DFT results

crystal & space group & theory & mass of Cu taken up in step 1 relative to initial sample mass [%] \\
\hline
tetragonal Y$_{4}$HfN$_{5}$ & I4, tetragonal & r²SCAN & 7.0 \\